Simulation summary

| formula | symmetry | functional | remark | result |
|---|---|---|---|---|
| monoclinic Na4SiCN4 | C2/m | PBEsol | doubtful | harmonic average of the effective mass of holes over crystal directions 2.279 mₑ |
| SrMg5SeS5 | P1 | PBEsol | - | harmonic average of the effective mass of holes over crystal directions 0.538 mₑ; ΔE_mix vs. C2/m SrMg5Se6 and C2/m SrMg5S6 6.155 meV atom⁻¹ |
| monoclinic CuAg3Ga2Al2Te8 | C2 | r²SCAN | - | harmonic average of the effective mass of holes over crystal directions 0.195 mₑ; ΔE_mix vs. I-42m Cu2GaAlTe4 and I-42m Ag2GaAlTe4 5.244 meV atom⁻¹ |
| TeP2O6F2 | P-3 | rev-vdW-DF2 | doubtful: two programs disagree under rev-vdW-DF2 | harmonic average of the effective mass of holes over crystal directions 3.141 mₑ |